We ran DFT-HSE06 on KNa2YBr3Cl3 [No. 1] (remark: doubtful) and found that its hole mass (harmonic mean over directions) is 5.389 m_e. When a two-dimensional crystal of TeSe2 [No. 5] (1 monolayer) is calculated with r2SCAN+D3(BJ)+SOC, the hole mass (harmonic mean over directions) is 1.034 m_e.